Computed values

[vdW-DF-cx] ordered TaMo0.5W0.5Ir3Co3 (Imm2) (remark: doubtful: it includes the strain energy of another functional's geometry): energy of formation = -0.35 eV/atom
[LDA] W4NbMoGe4Si8 (Amm2) (remark: doubtful: it includes the strain energy of another functional's geometry): energy of formation = -0.33 eV/atom
[WC] Ba2H3I (P-3m1) (remark: doubtful: it includes the strain energy of another functional's geometry): energy of formation = -0.97 eV/atom
[MACE-MPA-0 (machine-learned potential)] La4Cd2Zn2SbP3O4 (Fmm2): energy of formation = -1.87 eV/atom
[r²SCAN] Ir3RhSn2 (Pmn21): energy of formation = -0.06 eV/atom
[r²SCAN+rVV10] YNi4ZnSn2 (R-3m): energy of formation = -0.33 eV/atom
[SevenNet-l3i5 (machine-learned potential)] NbSnS2Se2 (C2/m), sheet, 1-layer (remark: doubtful: it includes the strain energy of another functional's geometry): energy of formation = -0.61 eV/atom
[r²SCAN] InAlTe3 (Cc): energy of formation = -0.51 eV/atom
[HSE] Ni3Sn2Sb2 (Cm) (remark: doubtful: it includes the strain energy of another functional's geometry): energy of formation = -0.25 eV/atom
[SOGGA] ordered TiTa0.5Nb0.5RuAl5 (I4/mmm): energy of formation = -0.31 eV/atom
[GGA-PBEsol] ordered BaPd3Ga0.5Al0.5 (R-3): energy of formation = -0.59 eV/atom
[N12] Ti6CoCu (I4/mmm) (remark: doubtful: it includes the strain energy of another functional's geometry): energy of formation = -0.11 eV/atom
[SevenNet-l3i5 (machine-learned potential)] SrRuO3 (Imma): energy of formation = -1.76 eV/atom
[GGA-PBEsol] HfMoSi (Pnma): energy of formation = -0.75 eV/atom
[GGA-PBEsol] B5P2AsSb2 (P1): energy of formation = 0.01 eV/atom
[PET-MAD-S 1.6 (machine-learned potential)] Cu4GaGe (Imma): energy of formation = 0.00 eV/atom
[HSE] Ti4Nb3Pt2 (P-3m1) (remark: doubtful: it includes the strain energy of another functional's geometry): energy of formation = -0.55 eV/atom
[PET-OMAD-S (machine-learned potential)] Pt2AuPd5 (I4/mmm): energy of formation = -0.03 eV/atom
[r²SCAN] Zn2Mo3O8 (P63mc) (remark: doubtful: a label or description may not fit the structure that was computed): energy of formation = -1.97 eV/atom
[r²SCAN] LuScCF2 (C2/m): energy of formation = -2.71 eV/atom
[r²SCAN+D3(BJ)] Ta2CdBr6 (C2/m): energy of formation = -0.95 eV/atom
[GGA-PBEsol] Ti2IrGe2 (C2/m): energy of formation = -0.63 eV/atom
[MACE-MPA-0 (machine-learned potential)] Pt6Cu2Zn (Fmmm): energy of formation = -0.21 eV/atom
[PET-MAD-S 1.6+D3(BJ) (machine-learned potential)] Rb2SiH5F (I4mm): energy of formation = -0.78 eV/atom
[r²SCAN] Mg2Cd3Se2Te3 (Imm2): energy of formation = -0.85 eV/atom
[HSE] CoNi3Cu2 (P-3m1) (remark: doubtful: it includes the strain energy of another functional's geometry): energy of formation = 0.01 eV/atom
[MACE-MPA-0 (machine-learned potential)] Ti4CO5 (C2/m): energy of formation = -2.68 eV/atom
[GGA-PBEsol] AuCu2InSn4 (P-3m1): energy of formation = -0.06 eV/atom
[r²SCAN+D3(BJ)-ATM] ZnInNO (Pca21): energy of formation = -0.85 eV/atom
[rVV10] SnTiNb2S8 (C2), sheet, 1-layer: energy of formation = -0.92 eV/atom
[rVV10] ordered SiS0.5Se1.5 (Cm): energy of formation = -0.44 eV/atom
[LDA] Tl2TaCl6 (P-3m1): energy of formation = -1.32 eV/atom